r2SCAN on HSE06 geometries predicts that C at the N position in AlN (aluminium nitride) (charge 0, spin 1/2, about Cs symmetry, nucleus: N with 4 Al at 1.89 to 1.92 Å, 3.01 Å from the atom with the most spin, mean of 2 alike) (remark: in a test radical the isotropic part was over 25% off the all-electron value) has a ¹⁴N Fermi contact hyperfine constant of 6.64 MHz and a nitrogen-14 anisotropic hyperfine parameter (A∥ − a)/2 of 2.92 MHz. DD-PBE0 on HSE06 geometries gives N on O's site in beta-Ga2O3 in C2/m (charge +2, spin 1/2, on the O site with 3 Ga at a mean 1.91 Å, about C1 symmetry, nucleus: N with 1 O at 1.35 Å and 2 Ga at 1.95 to 2.10 Å, part of the defect and with the most spin) a ¹⁴N Fermi contact hyperfine constant of 34.0 MHz, a nitrogen-14 anisotropic hyperfine parameter (A∥ − a)/2 of 36.5 MHz, an e²Qq/h (¹⁴N) of -5.18 MHz and a Voronoi spin population of the atom of 0.695 electrons. PBEsol on HSE06 geometries gives a vacant N site in β-trisilicon tetranitride (charge 0, spin 1/2, on the N site with 3 Si at a mean 1.73 Å, about Cs symmetry, nucleus: N with 3 Si at 1.73 Å, 1.73 Å from the atom with the most spin) a ¹⁴N Fermi contact hyperfine constant of 27.5 MHz, a nitrogen-14 anisotropic hyperfine parameter (A∥ − a)/2 of 3.37 MHz, an e²Qq/h (¹⁴N) of -2.03 MHz and a Voronoi spin population of the atom of 0.073 electrons. HSE06 hybrid DFT predicts that O on the N site in sinoite (disilicon dinitride oxide) (charge 0, spin 1/2, about C1 symmetry, nucleus: N with 3 Si at 1.73 to 1.74 Å, 2.67 Å from the atom with the most spin) (remark: this charge is never the stable one) has a ¹⁴N Fermi contact hyperfine constant of 8.47 MHz, a nitrogen-14 anisotropic hyperfine parameter (A∥ − a)/2 of 2.54 MHz, an e²Qq/h (¹⁴N) of -1.99 MHz, an electric field gradient asymmetry parameter of 0.04, a Voronoi spin population of the atom of 0.057 electrons and an atomic s spin population ρs (PAW sphere) of 0.003 electrons.